SCAN predicts that a N-for-O substitution (site 1 of 8) in MgAl10O16 (space group R3m) (on 1 of 16 sublattice sites) has a net spin magnetisation per cell of 1 μ_B and a maximum spin magnetic moment on a single atom of 0.500 μ_B.
r²SCAN+D3(BJ)-ATM predicts that a Sn-for-S substitution in 2H beta-CuCNS (on 1 of 8 sublattice sites) (remark: doubtful) has a net spin magnetisation per cell of 0.250 μ_B and a maximum spin magnetic moment on a single atom of 0.025 μ_B.
r²SCAN gives a Sr-for-La substitution in Cs2LaLuS4 (space group P-3m1) (on 1 of 4 sublattice sites) (remark: doubtful: the moment doesn't fit the electron count, so bands are partly filled on this k-mesh) a net spin magnetisation per cell of 0.545 μ_B and a maximum spin magnetic moment on a single atom of 0.038 μ_B.
r²SCAN gives a Pb-for-In substitution (site 3 of 4) in In4Al3P3As4 (space group Cm) (on 1 of 12 sublattice sites) (remark: doubtful) a net spin magnetisation per cell of 0.333 μ_B and a maximum spin magnetic moment on a single atom of 0.055 μ_B.
r²SCAN gives a Sr-for-Ca substitution in CaNi2P2O8 (space group R-3) (on 1 of 4 sublattice sites) a net spin magnetisation per cell of 0.000 μ_B and a maximum spin magnetic moment on a single atom of 1.699 μ_B.
optB88-vdW gives a neutral Fe vacancy defect in iron indium sulfide (space group I-42m) (35-site supercell) a net spin magnetisation per cell of 18 μ_B and a maximum spin magnetic moment on a single atom of 3.414 μ_B.
r²SCAN+D3(BJ) predicts that an As-for-S substitution (site 1 of 3) in Cu2CdSiS4 (space group Pmn21) (on 1 of 16 sublattice sites) (remark: doubtful: the moment doesn't fit the electron count, so bands are partly filled on this k-mesh) has a net spin magnetisation per cell of 0.892 μ_B and a maximum spin magnetic moment on a single atom of 0.143 μ_B.
LDA predicts that a Re-for-Mg substitution in orthorhombic magnesium silicon nitride (Re doping level: 25%) (remark: doubtful) has a net spin magnetisation per cell of 0.034 μ_B.